First-principles data

Crystal	Symmetry	System	Method	Result	expt.
monoclinic CsH4LiO5S	Cm	-3% biaxial strain in the (001) plane	HSE06@PBE	calculated lowest direct band-gap energy E_dir 6.388 eV	-
monoclinic Br4CaCd	C2/m	-	PET-OMat-S+D3(BJ) (machine-learned potential)	cell volume per atom 30.6 Å³ per atom	-
tetragonal Co5Mo2NiTi2	P4/mmm	-	WC	N(E) within ~0.2 eV of EF 1.048 states/eV per atom; spin polarisation in the vicinity of the Fermi level 5.00 %; maximum site-projected spin moment 1.332 μB	-
orthorhombic B2In2Mo	Imm2	-	PBEsol	cell volume per atom 15.3 Å³ per atom	-
trigonal Co4NiRh	P3m1	at 6 GPa	PBE	net magnetic moment μ 1.28 Bohr magnetons per atom	-
rhombohedral Bi3SbTe6	R3m	-	PBE+D3(BJ)	cell volume per atom 33.1 Å³ per atom	-
orthorhombic Nb2O6SrTa	Amm2	-1.6% uniaxial strain along [001]	LDA	cell volume per atom 12.2 Å³ per atom	-
C	Ia-3	+1.2% biaxial strain in the (110) plane	SCC-DFTB (tight binding)	CBM effective mass 0.54 m₀	unstrained C (diamond, Fd-3m): electron mass 0.386 m_e (single crystal, conductivity, time-resolved cyclotron resonance)